PBEsol predicts that a Bi atom occupying a Pb lattice site in orthorhombic Ba1 Ca1 Pb1 (space group Pnma) (1 in every 8 substituted) has an energy of substitution of -0.60 eV.
PBEsol gives a N atom occupying an O lattice site (site 1 of 3) in monoclinic Al1 Ca2 O6 Ta1 (space group P2₁/c) (1 in every 24 substituted) an energy of substitution of 5.47 eV.
PET-OMat-S (machine-learned potential) predicts that a S atom occupying an As lattice site in tetragonal ordered RbSr₀.₅Ca₀.₅As (space group P4̄m2) (1 in every 8 substituted) has an energy of substitution of -1.09 eV.
rVV10 gives a Se atom occupying a S lattice site in 1T-niobium disulfide (space group P3̄m1) (1 in every 18 substituted) an energy of substitution of 0.57 eV.
OFR2 gives In substituting for Nb in Nb4N5 (space group I4/m) (1 in 16) (remark: doubtful: it includes the strain energy of another functional's geometry) an energy of substitution of 4.49 eV.
r²SCAN+D3(BJ) gives Zn substituting for Sb in stibioclaudetite (SbAsO3) (space group P21/c) (1 in 8) an energy of substitution of 1.89 eV.
r2SCAN predicts that a Se atom occupying an O lattice site (next to 2 Ca and 3 Ti) in orthorhombic Ca1 O4 Ti2 (space group Cmcm) (1 in every 24 substituted) has an energy of substitution of 6.28 eV.
LDA gives Si substituting for Ga (next to 4 As) in Ga2Al4As5Sb (space group R3) (1 in 8) (remark: doubtful: it includes the strain energy of another functional's geometry) an energy of substitution of 1.44 eV.
HSE06 predicts that a Hg atom occupying a Zn lattice site in tetragonal Ni2 V1 Zn1 (space group P4/mmm) (1 in every 8 substituted) (remark: doubtful: it includes the strain energy of another functional's geometry) has an energy of substitution of 1.29 eV.
PBEsol predicts that a C atom occupying an O lattice site in scheelite-type zirconium silicate (1 in every 16 substituted) has an energy of substitution of 8.68 eV.
HSE06 predicts that a Lu atom occupying an Y lattice site in cubic strontium yttrium oxide (space group Fd3̄m) (1 in every 8 substituted) has an energy of substitution of 0.11 eV.
BEEF-vdW predicts that a Hf atom occupying a vanadium lattice site in monoclinic Cu2 Mg1 O8 V2 (space group C2/m) (1 in every 4 substituted) (remark: not the ground state; doubtful: it includes the strain energy of another functional's geometry) has an energy of substitution of -1.72 eV.
MACE-MPA-0 (machine-learned potential) gives a Ga atom occupying a Si lattice site (site 1 of 2) in trigonal C4 Mo1 Si1 Ti2 (space group P3m1) (1 in every 6 substituted) an energy of substitution of 1.04 eV.
r2SCAN gives Na substituting for Zr in ZrTiIr2Co2Zn2 (space group P-4m2) (1 in 4) an energy of substitution of 4.16 eV.
LDA gives a S atom occupying a Se lattice site in tetragonal Ag2 Ba2 F2 Se1 Te1 (space group P4mm) (1 in every 4 substituted) (remark: doubtful: it includes the strain energy of another functional's geometry) an energy of substitution of -0.37 eV.
HSE06 predicts that a Sb atom occupying a P lattice site in tetragonal ordered AlP₀.₂₅As₀.₇₅ (space group I4̄2m) (1 in every 5 substituted) has an energy of substitution of 1.15 eV.
HSE06 predicts that a N atom occupying a C lattice site (next to 4 Si) in orthorhombic C5 Si4 Ti1 (space group Imm2) (1 in every 25 substituted) has an energy of substitution of -0.70 eV.
r²SCAN+D3(BJ) gives a Cs atom occupying a Ba lattice site in cubic Ba3 Ge1 O5 (space group P4̄3m) (1 in every 12 substituted) an energy of substitution of 3.74 eV.
PBEsol gives a C atom occupying a P lattice site (site 4 of 8) in monoclinic ordered Ta₀.₃₇₅Nb₀.₆₂₅P (space group Cm) (1 in every 16 substituted) an energy of substitution of 2.55 eV.
HSE06+D3(BJ) predicts that a Lu atom occupying a Hf lattice site (site 2 of 4) in trigonal ordered HfS₀.₇₅SeTe₀.₂₅ (space group P3m1) (1 in every 12 substituted) has an energy of substitution of 0.18 eV.
PBEsol predicts that a Hf atom occupying a Zr lattice site (13-fold site) in monoclinic Ru1 Zr5 (space group C2/m) (1 in every 30 substituted) has an energy of substitution of -0.01 eV.
HSE06 predicts that Ni substituting for Cu in Rh2CuSi (space group Fm-3m) (1 in 8) (remark: doubtful) has an energy of substitution of 0.00 eV.
PBEsol gives a Pt atom occupying a Co lattice site in cubic Al1 Co2 Fe1 (space group Fm3̄m) (1 in every 16 substituted) an energy of substitution of -0.26 eV.
rMS-RPBEl gives a Zr atom occupying a Mo lattice site in gamma-molybdenum monocarbide (1 in every 18 substituted) (remark: doubtful: it includes the strain energy of another functional's geometry) an energy of substitution of 0.75 eV.
r²SCAN+rVV10+SOC gives a Ga atom occupying an Al lattice site (4-fold site) in tetragonal Al3 Cu1 Pt4 Sr2 (space group P4̄m2) (1 in every 12 substituted) (remark: doubtful: it includes the strain energy of another functional's geometry) an energy of substitution of 0.18 eV.
SevenNet-l3i5 (machine-learned potential) predicts that a Ge atom occupying a P lattice site (site 5 of 8) in monoclinic ordered In₀.₈₇₅Ga₀.₁₂₅P (space group Cm) (1 in every 16 substituted) has an energy of substitution of 0.71 eV.
LDA predicts that a Sn atom occupying an In lattice site in tetragonal ordered In₀.₂₅Ga₀.₅Al₀.₂₅As (space group P4̄2m) (1 in every 4 substituted) (remark: doubtful: it includes the strain energy of another functional's geometry) has an energy of substitution of 1.03 eV.
SCAN+rVV10 predicts that B substituting for C (next to 3 Ta and 3 Zr) in Zr2TaC2N (space group P3m1) (1 in 8) (remark: doubtful: it includes the strain energy of another functional's geometry) has an energy of substitution of 0.46 eV.
PBEsol gives an Au atom occupying a Cu lattice site in orthorhombic Cu1 Ga2 Sc1 (space group Cmcm) (1 in every 8 substituted) an energy of substitution of -0.41 eV.
N12 gives Zr substituting for V in Rb2VMnF6 (space group Fm-3m) (1 in 4) an energy of substitution of 0.11 eV.
WC predicts that a Zr atom occupying a Ca lattice site in tetragonal Al5 Ca1 Rh1 (space group P4/mmm) (1 in every 4 substituted) (remark: doubtful: it includes the strain energy of another functional's geometry) has an energy of substitution of -1.28 eV.
HSE06 predicts that a La atom occupying a Sr lattice site in hexagonal Li1 P1 Sr1 (space group P6̄m2) (1 in every 8 substituted) (remark: doubtful: it includes the strain energy of another functional's geometry) has an energy of substitution of -0.23 eV.